First-principles data

r2SCAN meta-GGA run on Al-site Zr at the symmetric tilt grain boundary with (112) boundary plane and [11̄0] tilt axis in θ-CuAl₂, substitutional at the most open Al site, one solute per 0.83 nm² (remark: not checked against measurements) finished: segregation energy E_seg (zero: solute substituting in bulk CuAl₂, negative: bound) = -0.01 eV